Simulation summary

Compound; Space group; Theory; Lattice vibrational free energy at 50 K [meV/atom]; Lattice vibrational free energy at 100 K [meV/atom]; Lattice vibrational free energy at 200 K [meV/atom]; Lattice vibrational free energy at 298 K [meV/atom]; Lattice vibrational free energy at 600 K [meV/atom]; Lattice vibrational free energy at 1000 K [meV/atom]
triclinic CaZrGeO5; P-1, triclinic; DFT-r2SCAN; 68; 66; 57; 41; -46; -216
monoclinic YCo3O6; C2/m, monoclinic; r2SCAN+U; 81; 80; 75; 64; -3; -146